First-principles data

compound  space group  case  method  remark  shortest Se–neighbor distance in the first coordination shell [Å]  longest Se bond length in the first coordination shell [Å]
Bi3SbSe2Te4  Pm  -  HSE06+D3  -  3.018  3.110
C8H20Cl4Se2Sn  P21/c, #14  -  r²SCAN+D3(BJ)  -  1.966  1.974
Mo2ReSSe5  Cm, #8  -  r²SCAN+D3(BJ)  -  2.507  2.544
Au6CsFrSe4  C2/m, #12  -  hybrid DFT (HSE06)  -  2.440  2.445
AsAuSe  P21/m, #11  pressurized to 3 GPa  DFT (r2SCAN)  doubtful  2.646  2.998
Cu3Se2Tl  C2/m, #12  -  hybrid DFT (HSE06)  -  2.387  2.767
AlLaSeTe  Pm, #6  -  hybrid DFT (HSE06)  -  2.474  2.596
AlMg2NaS3Se  Cm, #8  -  hybrid DFT (HSE06)  -  2.379  2.809
Cd3SSe6Zn4  Cm, #8  -  hybrid DFT (HSE06)  -  2.455  2.652